First-principles data

The (001) surface of SeS (P4/mmm) (13.7 Å film) was studied in DFT-LDA, where its work function equals 5.33 eV. Within GGA-PBEsol, NiTiZrSi3 (010) (Amm2) (thickness t = 7.4 Å) is found to have a mean distance to the nearest neighbour of 2.399 Å, a distance between the film's outermost nuclei of 5.814 Å and a shortest distance between two atoms of 2.222 Å. Pb2Rh (101) (I4/mcm) (thickness t = 4.4 Å) was studied in r²SCAN, where its mean distance to the nearest neighbour equals 2.746 Å, its distance between the film's outermost nuclei equals 3.089 Å and its shortest distance between two atoms equals 2.729 Å. Within PBE+D3(BJ), Cl at the Se position in beta-gallium selenide (+2.4% biaxial strain in the (0001) plane, 1/16 doping) (remark: doubtful: the moment doesn't fit the electron count, so bands are partly filled on this k-mesh) is found to have a net spin moment of the cell of 0.513 μB and a largest spin moment on one atom of 0.028 μB. Within GGA-PBEsol, a neutral Li vacancy (site 3 of 3) in Li7SbO6 (R3) (28-atom cell) is found to have a mean outward shift of the defect site's first shell of neighbours of 0.139 Å and a largest shift of a host atom of 0.344 Å. Ti6MoZrS16 (Immm) was studied in GGA-PBE, where its formation energy equals -1.11 eV/atom. O at the C position (next to 6 Ta) in ordered Ta0.5Nb0.5C (P-6m2) (site fraction 1/16) was studied in GGA-PBE, where its lattice constant a equals 3.150 Å, its lattice constant c equals 10.71 Å, its mean distance from the doped site to its 6 nearest neighbours equals 2.386 Å and its change in volume per atom equals 0.061 %. ordered Ga0.8Al0.2P0.2As0.8 (100) (Imm2) (thickness t = 6.0 Å) was studied in r²SCAN, where its surface energy equals 0.84 J/m2. Within MACE-MPA-0 (machine-learned potential), Sr2Li2CTe (Pmn21) (remark: doubtful: it relaxed to a cell whose proportions differ from the given one's by over 8%) is found to have a shear modulus (Hill average) of 16.86 GPa and a Young's modulus (Hill average) of 42.69 GPa. The (010) surface of ZrTiSi4 (Amm2) (3.6 Å film) was studied in DFT-LDA, where its density of states within about 0.2 eV of the Fermi level equals 1.013 states/eV per atom. Al4GaInN6 (Cm) was studied in r²SCAN, where its density equals 4.593 g/cm³, its mean distance to the nearest neighbour equals 1.907 Å, its lattice constant a equals 16.64 Å, its lattice constant b equals 3.180 Å, its lattice constant c equals 5.146 Å and its β of the conventional cell equals 90.29 °. The (100) surface plane of HfGeO4 (hafnium germanate) (Cmmm) (thickness t = 6.6 Å) was studied in GGA-PBE, where its mean distance to the nearest neighbour equals 1.905 Å, its distance between the film's outermost nuclei equals 6.325 Å and its shortest distance between two atoms equals 1.788 Å. ordered NaBr0.25Cl0.75 (Pm-3m) was studied in GGA-PBEsol, where its lattice constant a equals 5.683 Å. An isolated sheet of Sn2TiS4Se2 (Cm) (2L) was studied in PBE+D3(BJ) (remark: doubtful), where its ionization energy equals 6.01 eV. Within GGA-PBE, the (001) surface of α-cristobalite-like CO2 (P41212) (8.5 Å film) is found to have an electron affinity of 3.53 eV. O at the As position in a sheet of BAs (boron arsenide) (site fraction 1/16) was studied in r²SCAN (remark: doubtful: it includes the strain energy of another functional's geometry), where its substitution energy equals 0.13 eV. An isolated sheet of rhombohedral germanium selenide (2L) was studied in rev-vdW-DF2, where its mean distance to the nearest neighbour equals 2.566 Å, its height between the outermost atoms equals 5.919 Å and its mean spacing of the layers equals 4.479 Å. Within GGA-PBEsol, Hg at the Ga position (site 3 of 3) in Ga3In4As7 (Cm) (site fraction 1/9) (remark: doubtful) is found to have a net spin moment of the cell of 0.001 μB and a largest spin moment on one atom of 0.000 μB. Within r²SCAN, AlGaNAs (P3m1) is found to have a density of states within about 0.4 eV of the Fermi level of 0.096 states/eV per atom. ordered Ta0.5Nb0.5P (010) (Pmm2) (thickness t = 8.3 Å) was studied in GGA-PBEsol, where its work function equals 4.80 eV. Te substituting for I in Ba2AgO6I (Fm-3m) (1 in 4) was studied in GGA-PBEsol (remark: doubtful), where its net spin moment of the cell equals 0.248 μB and its largest spin moment on one atom equals 0.068 μB. Ti2HfN3 (110) (I4/mmm) (thickness t = 4.3 Å) was studied in GGA-PBEsol, where its work function equals 2.52 eV. Within MACE-MPA-0 (machine-learned potential), PbIn3Pd12 (Im-3m) is found to have a shear modulus (Hill average) of 43.77 GPa, a Young's modulus (Hill average) of 117.4 GPa, a highest zone-centre vibration of the computed cell of 169.4 cm⁻¹, an energy of mixing from Pd3In and Pd3Pb in the Pm-3m structure of -3.029 meV/atom, a Poisson's ratio (Hill average) of 0.341 and a longitudinal speed of sound in a polycrystal of 4.036 km/s. Within GGA-PBEsol, ordered Zn0.5Cd1.5SnO4 (Pm) is found to have a volume of 12.2 Å³/atom. Within GGA-PBEsol, ZnFe2LiAs2 (110) (Pmma) (thickness t = 7.7 Å) (remark: doubtful) is found to have a density of states within about 0.2 eV of the Fermi level of 0.774 states/eV per atom. Within r²SCAN, a neutral Sb-site vacancy (site 1 of 5) in Al3Ga3PSb5 (P3m1) (36-atom cell, chemical potentials of the pure elements) (remark: doubtful: it includes the strain energy of another functional's geometry) is found to have a formation energy of 2.94 eV. Within PET-OMAD-S (machine-learned potential), Sn3CSi8 (Cm) is found to have a shear modulus (Hill average) of 42.53 GPa, a Young's modulus (Hill average) of 108.7 GPa, a highest zone-centre vibration of the computed cell of 683.0 cm⁻¹, an energy of mixing from SnSi2 and CSi2 in the Cm structure of 20.50 meV/atom, a Poisson's ratio (Hill average) of 0.278 and a longitudinal speed of sound in a polycrystal of 5.947 km/s. Within TPSS, the (100) surface of Cd2ZnSe3 (I-4m2) (6.4 Å film) (remark: doubtful: it includes the strain energy of another functional's geometry) is found to have a surface energy of 0.29 J/m2. hcp cobalt (0001) (P63/mmc) (thickness t = 17.8 Å) was studied in rSCAN, where its net magnetic moment equals 1.73 μB/atom. A neutral In-site vacancy (next to 1 Ga and 3 Se) in ordered In0.5Ga0.5S0.75Se0.25 (P3m1) (32-atom cell, chemical potentials of the pure elements) was studied in PBE+D3(BJ), where its formation energy equals 2.55 eV. ordered In0.5Al0.5MnGe (P4mm) was studied in PET-OMat-S (machine-learned potential), where its formation energy equals -0.08 eV/atom. Si4GeSn3 (P2) was studied in GGA-PBE, where its bulk modulus equals 58 GPa.